Within PW91, V2CSi in R-3m is found to have an electronic density of states near the Fermi level (within about 0.2 eV) of 0.971 states/eV per atom and an average electron speed at the Fermi level of 2.856 10⁵ m/s.

Within GGA-PBEsol, Bi2PbHg in No. 123 is found to have an electronic density of states near the Fermi level (within about 0.2 eV) of 0.527 states/eV per atom and an average electron speed at the Fermi level of 9.798 10⁵ m/s.

ZnPb3 in Fm-3m was studied in LAK, where its electronic density of states near the Fermi level (within about 0.2 eV) equals 0.469 states/eV per atom and its average electron speed at the Fermi level equals 10.43 10⁵ m/s.

Within GGA-PBE, Pb2Pd in No. 140 ((001) plane strained biaxially by +1%, remaining dimensions unchanged) is found to have an electronic density of states near the Fermi level (within about 0.2 eV) of 0.523 states/eV per atom, a strain energy E_s of 2.322 meV per atom and an average in-plane normal stress (+ tensile, − compressive) of 1.440 GPa.

ordered NiSi0.75Ge0.25 in No. 6 (biaxially strained by -1.5% in the (010) plane) was studied in RPBE, where its electronic density of states near the Fermi level (within about 0.2 eV) equals 0.275 states/eV per atom.

2H-NbS2 in No. 194 (under 4 GPa) was studied in rev-vdW-DF2, where its electronic density of states near the Fermi level (within about 0.2 eV) equals 0.867 states/eV per atom.

Nb2Se3Te in P3m1 (+2% biaxial strain in the (0001) plane) was studied in DFT-LDA, where its electronic density of states near the Fermi level (within about 0.2 eV) equals 0.966 states/eV per atom.

Within TPSS, VBiPb2O6 in No. 123 (under 6 GPa) (remark: not the ground state) is found to have an electronic density of states near the Fermi level (within about 0.2 eV) of 0.121 states/eV per atom, a degree of spin polarisation around E_F of 58.91 % and a largest local magnetic moment (spin contribution) of 0.994 μB.

Within GGA-PBEsol, hcp Cd is found to have an electronic density of states near the Fermi level (within about 0.2 eV) of 0.261 states/eV per atom and an average electron speed at the Fermi level of 12.87 10⁵ m/s.

Within r2SCAN meta-GGA, AlCo2Ce2As in No. 99 is found to have an electronic density of states near the Fermi level (within about 0.2 eV) of 1.222 states/eV per atom, a degree of spin polarisation around E_F of 59.47 % and a largest local magnetic moment (spin contribution) of 1.097 μB.

Al3V2As3 in R32 was studied in DFT-LDA, where its electronic density of states near the Fermi level (within about 0.2 eV) equals 0.572 states/eV per atom, its degree of spin polarisation around E_F equals -33.77 % and its largest local magnetic moment (spin contribution) equals 1.313 μB.

Within GGA-PBEsol, AgCo2 in No. 139 ((001) plane strained biaxially by -3.6%, remaining dimensions unchanged) is found to have an electronic density of states near the Fermi level (within about 0.2 eV) of 0.810 states/eV per atom, an average electron speed at the Fermi level of 3.718 10⁵ m/s, a degree of spin polarisation around E_F of -58.05 %, a largest local magnetic moment (spin contribution) of 1.516 μB, a strain energy E_s of 40.12 meV per atom and an average in-plane normal stress (+ tensile, − compressive) of -15.73 GPa.

AlGaPSb in No. 160 (fixed GaAlAsSb cell) was studied in DFT-LDA (remark: doubtful), where its electronic density of states near the Fermi level (within about 0.2 eV) equals 0.036 states/eV per atom.

Within GGA-PBE, Cr2PAs in P-6m2 is found to have an electronic density of states near the Fermi level (within about 0.2 eV) of 0.650 states/eV per atom, an average electron speed at the Fermi level of 3.265 10⁵ m/s, a degree of spin polarisation around E_F of 24.40 % and a largest local magnetic moment (spin contribution) of 2.252 μB.

Within GGA-PBEsol, NbTiB2 in No. 123 (fixed TiNbC2 cell) is found to have an electronic density of states near the Fermi level (within about 0.2 eV) of 0.319 states/eV per atom and an average electron speed at the Fermi level of 7.159 10⁵ m/s.

SnIn4Cu3 in No. 99 was studied in rev-vdW-DF2 (remark: doubtful), where its electronic density of states near the Fermi level (within about 0.2 eV) equals 0.427 states/eV per atom.